Computed values

a-SiO2 slab with 4.1 surface OH per nm², reaction O-H* + Ru(EtCp)2 → O-Ru(EtCp)* + EtCpH (Ru(EtCp)2 = bis(ethylcyclopentadienyl)ruthenium) at a full inhibitor layer of (dimethylamino)trimethylsilane (bound by SiMe3(NMe2) + H* → SiC3H9* + C2H7N; 2.8 per nm²), in-plane cell area 1.45 nm², pressure of the gas 10 Pa | transition-state theory on r²SCAN+rVV10 (remark: not checked against measurements; a higher saddle may lie on the way; an unconfirmed saddle; one patch of a glass that a learned potential made; the slab has a lower form; with estimated vibrations) | Arrhenius activation energy of the reaction from the adsorbed state (250 °C) 4.12 eV | log10 of the prefactor of the reaction from the adsorbed state in s⁻¹ (250 °C) 11.1 | log10 of the rate constant of the reaction from the adsorbed state in s⁻¹ (250 °C) -28.6 | log10 of the reverse rate constant in s⁻¹ (250 °C) 5.5 | log10 of the reaction probability per collision (250 °C) -41.7